Computed values

When a Si–C defect pair (Si(Zr)–C(O)) in m-ZrO2 (charge +1, spin 1/2, on the O site with 4 Zr at a mean 2.21 Å, about C1 symmetry, nucleus: O with 1 C at 1.43 Å and 3 Zr at 2.14 to 2.41 Å, 1.43 Å from the atom with the most spin) is calculated with PBEsol on HSE06 geometries (remark: this charge is never the stable one), the isotropic hyperfine interaction with the oxygen-17 nucleus is -6.67 MHz, the axial component of the ¹⁷O hyperfine tensor, (A∥ − A_iso)/2 is -20.2 MHz, the e²qQ/h for ¹⁷O is -6.62 MHz and the atomic spin population (Voronoi partitioning) is 0.120 electrons.
We ran DD-PBE0 on HSE06 geometries on a vacancy–Zr defect pair (V(O)–Zr(Hf)) in o-HfO2 (Pca2_1) (charge -1, spin 1/2, on the O site with 4 Hf at a mean 2.18 Å, about C1 symmetry, nucleus: O with 3 Hf at 2.02 to 2.17 Å, 5.48 Å from the atom with the most spin) (remark: the electron may be partly the host's own) and found that its isotropic hyperfine interaction with the oxygen-17 nucleus is -6.54 MHz, its axial component of the ¹⁷O hyperfine tensor, (A∥ − A_iso)/2 is -0.85 MHz, its e²qQ/h for ¹⁷O is 1.73 MHz and its atomic spin population (Voronoi partitioning) is 0.007 electrons.
When a La–Ca defect pair (La(Al)–Ca(Al)) in alpha-Al2O3 (R-3c) (charge 0, spin 1/2, about C1 symmetry, nucleus: O with 2 Al at 1.87 to 1.92 Å, 1 O at 2.14 Å, 1 La at 2.18 Å and 1 Ca at 2.24 Å, 2.14 Å from the atom with the most spin) is calculated with DD-PBE0 on HSE06 geometries, the isotropic hyperfine interaction with the oxygen-17 nucleus is -79.8 MHz, the axial component of the ¹⁷O hyperfine tensor, (A∥ − A_iso)/2 is -70.9 MHz, the e²qQ/h for ¹⁷O is -7.12 MHz and the atomic spin population (Voronoi partitioning) is 0.418 electrons.
We ran HSE on a H–P defect pair (H(i)–P(Si)) in zircon (ZrSiO4) (charge -1, spin 1/2, about C1 symmetry, nucleus: O with 1 P at 1.58 Å and 2 Zr at 2.25 to 2.36 Å, 2.36 Å from the atom with the most spin) (remark: this charge is never the stable one) and found that its isotropic hyperfine interaction with the oxygen-17 nucleus is 4.39 MHz, its axial component of the ¹⁷O hyperfine tensor, (A∥ − A_iso)/2 is -1.42 MHz, its e²qQ/h for ¹⁷O is -6.06 MHz, its asymmetry of the EFG tensor is 0.42, its atomic spin population (Voronoi partitioning) is 0.036 electrons and its s-projected spin magnetization within the atom's PAW sphere is -0.001 electrons.
When a W–Mg defect pair (W(Hf)–Mg(Hf)) in HfZrO4 (Pc) (polar orthorhombic phase, Hf and Zr in alternate (001) planes, charge -1, spin 1/2, about C1 symmetry, nucleus: O with 1 W at 2.06 Å, 2 Zr at 2.17 to 2.30 Å and 1 Hf at 2.29 Å, 2.06 Å from the atom with the most spin) is calculated with DD-PBE0 on HSE06 geometries, the isotropic hyperfine interaction with the oxygen-17 nucleus is 0.38 MHz, the axial component of the ¹⁷O hyperfine tensor, (A∥ − A_iso)/2 is -4.95 MHz, the e²qQ/h for ¹⁷O is -2.09 MHz and the atomic spin population (Voronoi partitioning) is 0.040 electrons.
We ran PBEsol on HSE06 geometries on a Si–La defect pair (Si(Hf)–La(Hf)) in hafnon (HfSiO4) (charge -2, spin 1/2, about C1 symmetry, nucleus: O with 1 Si at 1.63 Å and 1 Hf at 2.09 Å, 2.2 Å from the atom with the most spin) and found that its isotropic hyperfine interaction with the oxygen-17 nucleus is -39.7 MHz, its axial component of the ¹⁷O hyperfine tensor, (A∥ − A_iso)/2 is -7.94 MHz and its atomic spin population (Voronoi partitioning) is 0.057 electrons.
We ran HSE on Hg replacing Ge (Hg(Ge)) in argutite (GeO2) (charge +1, spin 1/2, about D2h symmetry, nucleus: O with 2 Ge at 1.87 to 1.94 Å and 1 Hg at 2.00 Å, 2.0 Å from the atom with the most spin, mean of 4 alike) and found that its isotropic hyperfine interaction with the oxygen-17 nucleus is -11.7 MHz, its axial component of the ¹⁷O hyperfine tensor, (A∥ − A_iso)/2 is -8.59 MHz, its e²qQ/h for ¹⁷O is 11.5 MHz, its asymmetry of the EFG tensor is 0.76, its atomic spin population (Voronoi partitioning) is 0.046 electrons and its s-projected spin magnetization within the atom's PAW sphere is 0.002 electrons.
When Se replacing O (Se(O)) in beta-Ga2O3 (charge +1, spin 1/2, on the O site with 3 Ga at a mean 1.91 Å, about C1 symmetry, nucleus: O with 4 Ga at 1.88 to 2.14 Å, 2.98 Å from the atom with the most spin) is calculated with r2SCAN on HSE06 geometries (remark: this charge is never the stable one; in a test radical the isotropic part was over 25% off the all-electron value), the isotropic hyperfine interaction with the oxygen-17 nucleus is -16.2 MHz and the axial component of the ¹⁷O hyperfine tensor, (A∥ − A_iso)/2 is -5.38 MHz.